Calculated properties

Compound	Symmetry	Method	Remark	Energy per atom referenced to the I-4 structure [meV per atom]
AlAsO4	Cmmm	r²SCAN+D3(BJ)	doubtful: it includes the strain energy of another functional's geometry	-68.76